First-principles data

At the DFT (r2SCAN) level, ScGaAl₂O₆ (scandium gallium aluminum oxide) in R3, rhombohedral (remark: doubtful: it includes the strain energy of another functional's geometry) shows an excess enthalpy over a mechanical mixture of R3c ScAlO₃ and R3c GaAlO₃ of 14.71 meV atom⁻¹.